First-principles data

Q: What does optB88-vdW//r²SCAN+rVV10 give for MoO2Cl2 adsorbed on a full inhibitor layer of aniline (bound by aniline → C6H6N* + ½ H2; 2.7 per nm²), less one molecule per cell, on clean W(110) (1.48 nm² surface unit cell) (remark: not checked against measurements)?
A: The E_ads of the molecule (negative = bound) is -5.20 eV.

Task: estimate the transition-state theory on r²SCAN+rVV10 result for Si2Cl6 adsorbed on a full inhibitor layer of aniline (bound by aniline → C6H6N* + ½ H2; 5.4 per nm²), less one molecule per cell, on bare Cu(111) (1.48 nm² cell, gas at 10 Pa) (remark: not checked against measurements; with estimated vibrations).
Answer: base-10 logarithm of the equilibrium fractional coverage of the intact adsorbate at 400 °C, without reactions -10.6

Q: What does r²SCAN+rVV10 give for the reaction MoH2(C5H5)* + H2 → MoH3* + CpH on methylated amorphous SiO2 (a model of SiOCH), with 2.8 Si-CH3 and 1.4 OH per nm², carrying the product of O-H* + MoCp2H2 → O-MoH2(C5H5)* + CpH (1.45 nm² cell) (remark: not checked against measurements; a higher saddle may lie on the way; an unconfirmed saddle; one patch of a glass that a learned potential made; the slab may have a lower form)?
A: The Ea from the adsorbed state is 0.83 eV and the transition-state energy relative to the separated reactants is 0.53 eV.

Q: What does transition-state theory on rev-vdW-DF2//r²SCAN+rVV10 give for aniline adsorbed on Cl-covered m-HfO2(-111) (terminal: 2.3 nm⁻², bridging: 6.9 nm⁻²) (1.31 nm² surface unit cell) (remark: not checked against measurements; includes the strain of a crowded layer)?
A: The Arrhenius E_des for intact molecular desorption at 250 °C is 0.48 eV, the log10[k_des,mol (s⁻¹)] at 150 °C is 11.4 and the log10[k_des,mol (s⁻¹)] at 250 °C is 12.5.